Computed values

Ca3S2SrTe2 in Cmmm, -1.5% biaxial strain in the (001) plane; PET-MAD-S 1.6 (machine-learned potential); average volume per atom 28.4 Å3/atom
Mg2Nb2Ti in I4/mmm, on the lattice of Mg2Hf2Ti; HSE06; wavenumber of the lowest-lying optical phonon at the Brillouin zone centre (negative if imaginary) 79.23 cm⁻¹
Ga2InN2Sb in Cm; PBEsol (remark: without LO-TO splitting); highest-frequency Γ mode without LO–TO splitting 573 cm⁻¹
CuAlSnTe4 in I-4; AM05; calculated band gap 0.00 eV
Ba10CaLa in I4/mmm; HSE06 (remark: doubtful: it relaxed to a cell whose proportions differ from the given one's by over 8%); density of states N(E) averaged over approximately EF ± 0.4 eV 1.275 states/eV per atom
Cd2HgSe4Zn in P-4m2; Stillinger-Weber (force field); bulk modulus K 56 GPa
Mg2O6SiSn in R3; mBJ; effective mass of electrons 0.48 m_e
AsClTe in P63mc, -1.2% uniaxial strain along [1-100]; HSE06+D3; calculated direct band gap 1.932 eV; energy difference ΔE with respect to the unstrained lattice 0.886 meV atom⁻¹; uniaxial normal stress (compression negative) -0.871 GPa
Al2InN2P in P3m1; PBEsol; G_VRH 49.49 GPa; Hill-averaged Young's modulus 130.9 GPa; single-crystal elastic constant C11 194.6 GPa; single-crystal elastic constant C12 84.63 GPa; single-crystal elastic constant C13 73.52 GPa; single-crystal elastic constant C33 259.4 GPa
AgO3Ta in C2/m, -1.6% biaxial strain in the (010) plane; r2SCAN; cell length a 9.371 Å; unit-cell parameter b 8.489 Å; unit-cell parameter c 7.099 Å; D_calc 7.943 g/cc; mean NN distance 1.948 Å; minimum first-shell distance around O 1.805 Å; vs experimental value: unstrained AgO3Ta (perovskite type): density 9.244 g/cm³ (X-ray cell volume)
AuPd2Pt in P4/mmm; PBEsol; D_calc 16.48 g/cc; mean NN distance 2.756 Å; cell length a 2.783 Å; unit-cell parameter c 7.869 Å; mean Pt-site bond distance (CN = 12) 2.759 Å
CdMg2O4Zn in R3m; sX-LDA; calculated band gap 3.11 eV
HfPt6Si4 in P-6m2; PET-OMat-S (machine-learned potential); G_VRH 43.81 GPa; Hill-averaged Young's modulus 122.0 GPa; single-crystal elastic constant C11 244.8 GPa; single-crystal elastic constant C12 166.4 GPa; single-crystal elastic constant C13 149.8 GPa; single-crystal elastic constant C33 270.7 GPa
CoCuIn3 in P3m1, +3% biaxial strain in the (11-20) plane, other dimensions held; SevenNet-0 (machine-learned potential); energy difference ΔE with respect to the unstrained lattice 18.03 meV atom⁻¹; half-trace of the in-plane stress tensor (compression negative) 4.601 GPa
Cl4CuGa in I-4; LDA (remark: doubtful: it relaxed to a cell whose proportions differ from the given one's by over 8%); orientationally averaged effective hole mass (harmonic average) 3.092 m_e
CuGe2MnY in I-4m2, +0.75% uniaxial strain along [110]; r²SCAN+rVV10; average volume per atom 17.3 Å3/atom
BaSr2CaSe4 in P2/m, -1% uniaxial strain along [100]; r2SCAN; average volume per atom 31.1 Å3/atom
Lu2Se3 in P-3m1; HSE12; calculated band gap 3.00 eV
CaCuGaY in F-43m; HSE06; average volume per atom 22.8 Å3/atom
Bi4Cl4OS3 in P3m1; GW (G0W0@r²SCAN); calculated band gap 2.51 eV
BrGaS in C2/m; vdW-DF-C09; formation energy -1.00 eV/atom
Ba2CdFe in R3m; PBEsol; D_calc 4.817 g/cc; mean NN distance 3.044 Å; cell length a 4.607 Å; unit-cell parameter c 24.92 Å; mean Cd-site bond distance (CN = 3) 2.660 Å
Ta2SiGe in Amm2; PBEsol (remark: without LO-TO splitting); highest-frequency Γ mode without LO–TO splitting 380 cm⁻¹
Lu2Sn2O7 in Fd-3m; HISS+SOC; calculated direct band gap 5.357 eV